DFT results

| formula | space group | functional | calculated gap between filled and empty levels [eV] |
|---|---|---|---|
| Ga4InAs2Sb3 | Cm | DFT-LDA | 0.054 |